| compound | symmetry | system | lab value | functional | result |
|---|---|---|---|---|---|
| HfV3P2 | I4mm | - | - | MACE-MPA-0 (machine-learned potential) | formation energy -0.85 eV/atom |
| TaW2Nb | Pm | - | - | PET-OMAD-S (machine-learned potential) | volume 16.5 Å³/atom |
| SrSnO3 | Pm-3m | pressure: 10 GPa | SrSnO3 (perovskite, Pnma) at ambient pressure: static permittivity = 18 (ceramic, 293 K, at 1 MHz) | PBEsol | static dielectric constant 39.6 |
| CaNb2Ir2 | I4/mmm | - | - | r2SCAN | density of states within about 0.2 eV of the Fermi level 0.493 states/eV per atom; Drude plasma energy (mean over directions) 3.683 eV; Drude plasma energy (in the basal plane) 3.557 eV; Drude plasma energy (along c) 3.923 eV; resistivity times mean free path, ρλ (mean over directions) 17.12 10⁻¹⁶ Ω m²; resistivity times mean free path, ρλ (in the basal plane) 19.92 10⁻¹⁶ Ω m² |